Computed values

| Crystal | Symmetry | System | Theory | Remark | Result |
|---|---|---|---|---|---|
| inverse spinel MgGa2O4 | Imma | neutral O vacancy (next to 3 Ga and 1 Mg), 28-atom cell | HSE06@PBE | - | theoretical largest energy gap near the Fermi level 2.301 eV; theoretical energy separation between the highest filled and lowest empty states 2.301 eV |
| HgCd2S2Se | P3m1 | In on the Cd site (InCd) (next to 3 S and 1 Se), 25% In-doped | WC | doubtful | total spin magnetic moment of the cell 0.000 Bohr magnetons; maximum site-projected spin moment 0.000 Bohr magnetons |